Calculated properties

Task: estimate the PW91 result for ordered Mg2Sn0.5Ge0.5 (P4/mmm, tetragonal) (remark: doubtful: it includes the strain energy of another functional's geometry).
Answer: mixing energy relative to Mg2Ge and Mg2Sn in the Fm-3m structure 15.50 meV atom⁻¹

Task: estimate the revPBE result for ordered Mg2Sn0.25Ge0.75 (Pm-3m, cubic).
Answer: mixing energy relative to Mg2Ge and Mg2Sn in the Fm-3m structure 12.14 meV atom⁻¹